Computed values

## 4H-silicon carbide, Mg$_\text{Si}$–Cl$_\text{C}$ pair, 4H polytype, charge 0, spin 1/2, on the hexagonal site of C and the quasi-cubic site of Si, about C1 symmetry, nucleus: Mg with 3 C at 2.02 to 2.03 Å and 1 Cl at 2.32 Å, part of the defect, 3.87 Å from the atom with the most spin
PBEsol on HSE06 geometries results
²⁵Mg nuclear quadrupole coupling constant: 26.9 MHz
atomic spin population (Voronoi partitioning): 0.002 electrons